{"compound": "amorphous SiO2 with 4.1 OH per nm²", "system": "reaction O-H* + Ta(NMe2)5 → O-Ta(NMe2)4* + HNMe2 (Ta(NMe2)5 = pentakis(dimethylamido)tantalum) at a full inhibitor layer of acetic acid (bound by AcOH + OH* → C2H3O2* + H2O; 3.4 per nm²), less one molecule per cell,, 1.45 nm² cell", "method": "optB88-vdW//r2SCAN+rVV10", "remark": "not checked against measurements; from a constrained structure, not a true saddle; one patch of a glass that a learned potential made; the slab has a lower form", "transition-state energy relative to the separated reactants [eV]": -0.90, "activation energy from the adsorbed state [eV]": 0.23, "increase in TS energy caused by the inhibitor, relative to the uninhibited surface, each at its best site [eV]": 0.56}
{"compound": "interstitial H in amorphous In-Ga-Zn oxide (In:Ga:Zn = 1:1:2)", "system": "mean over samples", "method": "HISS", "remark": "a learned potential made the glass; not checked against measurements; some of its traps are shallow in r2SCAN, and may ionise in a larger cell", "energy separation EC − ET for the +1/-1 transition between the lowest-energy sites of the two charge states [eV]": -0.22}
{"compound": "amorphous Si3N4, surface groups: 4.3 NH2/nm² + 4.3 NH/nm²", "system": "bis(2,4-dimethylpentadienyl)ruthenium adsorbed, 1.16 nm² surface unit cell", "method": "transition-state theory on r2SCAN+rVV10", "remark": "not checked against measurements; one patch of a glass that a learned potential made; the slab has a lower form", "Arrhenius activation energy of molecular desorption at 250 °C [eV]": 0.78, "log10 of the prefactor of molecular desorption in s⁻¹ at 250 °C": 17.7, "log10(k_des/s⁻¹) for molecular desorption at 150 °C": 8.4, "log10(k_des/s⁻¹) for molecular desorption at 250 °C": 10.2, "log10(k_des/s⁻¹) for molecular desorption at 350 °C": 11.4, "log10(k_des/s⁻¹) for molecular desorption at 450 °C": 12.2}
{"compound": "cleavage of the GaCl2–PH3 bond in gas-phase GaCl2(PH3)", "method": "PBE0-D3(BJ)//ωB97X-D3(BJ)", "remark": "not checked against measurements", "bond dissociation energy (BDE) at 0 K [eV]": 0.51}